First-principles data

the aqueous equilibrium [Hg(C3H3O4)(H2O)4]⁺ ⇌ [Hg(C3H3O4)(OH)(H2O)2] + H2O + H⁺, ligand, in any protonation state: malonate; ωB97M-V/SMD//B3LYP-D4 with 12 explicit outer waters plus a DLPNO-CCSD(T) correction found without them (remark: the same calculation in ωB97M-V/SMD missed its lab check; the method's mean absolute error on like measurements is 1.9 log units); acidity constant pK_a at 25 °C: 1.6
loss of H⁺ and H2O from the neutral complex [Sn(C6H6O7)(H2O)2] to form [Sn(C6H5O7)(H2O)]⁻ in water, ligand, in any protonation state: citrate; r²SCAN-D4/SMD//B3LYP-D4 with 12 explicit outer waters (remark: the same calculation in ωB97M-V/SMD missed its lab check; the method's mean absolute error on like measurements is 2.6 log units); acidity constant pK_a at 25 °C: 1.4
ionization of the monoanion [LaF4(H2O)3]⁻ to the dianion [LaF4(OH)(H2O)2]²⁻ and H⁺ in aqueous media; ωB97M-V/SMD//B3LYP-D4 with 12 explicit outer waters (remark: this method missed its lab check; the method's mean absolute error on like measurements is 1.6 log units); acidity constant pK_a at 25 °C: 15.7; standard reaction free energy ΔG° at 25 °C: 89.9 kJ/mol
solution-phase equilibrium [LaF2(H2O)6]⁺ ⇄ [LaF2(OH)(H2O)5] + H⁺ (solvent: water); LC-ωPBE-D3(BJ)/SMD//B3LYP-D4 with no outer waters and a literature proton hydration energy (remark: the same calculation in ωB97M-V/SMD missed its lab check; the method's mean absolute error on like measurements is 4.1 log units); acidity constant pK_a at 25 °C: 18.2
solution-phase equilibrium [Ba(C3H3O4)(H2O)8]⁺ ⇄ [Ba(C3H2O4)(H2O)8] + H⁺ (solvent: water), ligand, in any protonation state: malonate; ωB97M-V/SMD//B3LYP-D4 with no outer waters and a literature proton hydration energy (remark: this method missed its lab check; the method's mean absolute error on like measurements is 4.1 log units); acidity constant pK_a at 25 °C: 6.2; standard reaction free energy ΔG° at 25 °C: 35.1 kJ/mol
ionization of the monoanion [Te(HPO4)(OH)5]⁻ to the dianion [Te(PO4)(OH)5]²⁻ and H⁺ in aqueous media, ligand, in any protonation state: phosphate; ωB97M-V/SMD//B3LYP-D4 with 12 explicit outer waters plus a DLPNO-CCSD(T) correction found without them (remark: the same calculation in ωB97M-V/SMD missed its lab check; the method's mean absolute error on like measurements is 1.9 log units); acidity constant pK_a at 25 °C: 3.5
H⁺ release from aqueous [Sr(NO3)(H2O)8]⁺ with elimination of H2O to form dissolved [Sr(NO3)(OH)(H2O)6], ligand, in any protonation state: nitrate; PBE0-D3(BJ)/SMD//B3LYP-D4 with 12 explicit outer waters (remark: the same calculation in ωB97M-V/SMD missed its lab check; the method's mean absolute error on like measurements is 2.2 log units); acidity constant pK_a at 25 °C: 10.8
ionization of the monoanion [TeO(H3SiO4)(OH)4]⁻ to the dianion [TeO2(H3SiO4)(OH)3]²⁻ and H⁺ in aqueous media, ligand, in any protonation state: silicate; ωB97M-V/SMD//B3LYP-D4 with 12 explicit outer waters (remark: this method missed its lab check; the method's mean absolute error on like measurements is 1.6 log units); acidity constant pK_a at 25 °C: 6.4; standard reaction free energy ΔG° at 25 °C: 36.5 kJ/mol